1. H$_2$O on MnP-type RhSi(011), Si-terminated, in the b < a < c axis setting: detailed balance with unit sticking on rev-vdW-DF2 (remark: this method missed its lab check on binding energies) log10 of the desorption rate constant in s⁻¹ (200 °C) 9.1, log10 of the desorption rate constant in s⁻¹ (300 °C) 10.1, log10 of the desorption rate constant in s⁻¹ (400 °C) 10.8